Ru4CoIr7 [C2], -3.6% uniaxial strain along [010] by CHGNet 0.3.0 (machine-learned potential) → volume 13.9 Å³/atom
rubidium lanthanum sulfide (RbLaS2) [R-3m] by PBEsol+D3 → elastic Debye temperature 256.8 K